Simulation summary

optB88-vdW//rev-vdW-DF2 run on dissociation of adsorbed SiN(CH₃)₂ into adsorbed N(CH₃)₂ and Si on Co/Si-terminated CoSi₂(110) (remark: not checked against measurements) finished: reaction energy with each species adsorbed separately = -0.02 eV
rev-vdW-DF2 on r2SCAN+rVV10 geometries run on amorphous-phase InGaZnO₄, reaction Ga-O + HCl → Ga-Cl + H-O of one molecule with one Ga-O bond, arithmetic mean across 3 typical bonds (remark: the same calculation in r2SCAN+rVV10 missed its lab check on reaction energies; a learned potential made the glass; the search is unsure in glasses with a metal; many such bonds gave no path; at some sites the attacked bond doesn't fully break; at some sites it includes a lasting rearrangement of the glass) finished: energy change on reaction, starting from the free gas and the gas-free glass (negative when favoured) = 1.51 eV
HSE06-D3(BJ)//r2SCAN+rVV10 run on α-cristobalite SiO2(101) with 4.9 single silanols per nm², reaction O-W(NtBu)2(NMe2)* + NH2 → O-W(NtBu)2(NMeCH2)* + NH3 (hydrogen abstraction by a radical; following O-H* + W(NtBu)2(NMe2)2 → O-W(NtBu)2(NMe2)* + HNMe2; the grafted W is bonded to one O of the surface), 1.63 nm² cell (remark: not checked against measurements) finished: E(separated products) − E(separated reactants) = -0.82 eV, energy change on going from infinitely separated reactants to surface-bound products, before any desorb = -0.97 eV, ΔE for desorption of the volatile product = 0.15 eV
rev-vdW-DF2 run on surface reaction CHOH* → HCO* + H* over ZrSi₂(021), Si-terminated, axes c < a < b (remark: not checked against measurements) finished: reaction energy with each species adsorbed separately = -0.68 eV
rev-vdW-DF2 on r2SCAN+rVV10 geometries run on amorphous-phase La₂O₃, reaction La-O + HBr → La-Br + H-O of one molecule with one La-O bond, one reaction site selected for a low transition state, bond length 2.53 Å, 6 O on the attacked La, 4 La on the leaving O, angles to that bond at O of 98°, 106° and 139° (remark: the same calculation in r2SCAN+rVV10 missed its lab check on reaction energies; a learned potential made the glass; other bonds change too; the search is unsure in glasses with a metal; the molecule falls apart with no barrier; the attacked bond doesn't fully break; includes a lasting rearrangement of the glass) finished: energy change on reaction, starting from the free gas and the gas-free glass (negative when favoured) = -2.31 eV
optB88-vdW//rev-vdW-DF2 run on reaction H2* → 2 H* on Al-terminated γ-TiAl(110) precovered with 4.4 N(CH3)2 per nm², 1.37 nm² surface supercell (remark: not checked against measurements) finished: reaction energy with each species adsorbed separately = -1.49 eV
RPBE//rev-vdW-DF2 run on CHC(O)CCHCO* fragmentation step giving CHCC(CH)O* + CO* on an Ir(100) slab (remark: not checked against measurements) finished: reaction energy with each species adsorbed separately = -1.05 eV
RPBE//r2SCAN+rVV10 run on bare SnO₂ rutile (110), etch step *SnF2 + HF(g) → *SnF2-F + H (on 1 O) (HF splitting its H-F bond; once the site has reacted with 2 HF), 1.29 nm² supercell (remark: not checked against measurements; sensitive to the slab's thickness) finished: energy of reaction (infinitely separated reactants to product) = 0.62 eV
RPBE//rev-vdW-DF2 run on elementary step SiH₂Cl* → SiHCl* + H* at the Si/Ti-terminated (0001) surface of Ti₅Si₃ (remark: not checked against measurements; the program warned about an electronic state) finished: reaction energy with each species adsorbed separately = -0.76 eV
RPBE//r2SCAN+rVV10 run on bare (0001)-oriented α-Al₂O₃ substrate, reaction SiCl3* → SiCl2* + Cl* (further dissociation; following Si2Cl6 → SiCl3* + SiCl3*; the grafted Si is bonded to one O of the surface; SiCl3 = trichlorosilyl), surface cell area 1.37 nm² (remark: not checked against measurements; the initial surface has a lower form) finished: reaction energy = -1.17 eV
r2SCAN+rVV10//rev-vdW-DF2 run on splitting of surface-bound SiHN(CH₃)₂ into surface-bound SiN(CH₃)₂ and one hydrogen adatom on the molybdenum/silicon-terminated (110) face of tetragonal MoSi₂ (remark: not checked against measurements) finished: reaction energy with each species adsorbed separately = 0.18 eV
r2SCAN on r2SCAN+rVV10 geometries run on amorphous-phase LaAlO₃, reaction Al-O + HF → Al-F + H-O of one molecule with one Al-O bond, arithmetic mean across 2 typical bonds (remark: the same calculation in r2SCAN+rVV10 missed its lab check on reaction energies; a learned potential made the glass; the search is unsure in glasses with a metal; many such bonds gave no path; at some sites the attacked bond doesn't fully break; at some sites it includes a lasting rearrangement of the glass) finished: energy change on reaction, starting from the free gas and the gas-free glass (negative when favoured) = -0.36 eV